DFT results

monoclinic CsRbGa₆ intermetallic [Cm] by revPBE (remark: doubtful: it includes the strain energy of another functional's geometry) => ΔHf -0.20 eV per atom
Ni4AgCuIn2 [Pm] by PET-OMat-S (machine-learned potential) => ΔHf 0.00 eV per atom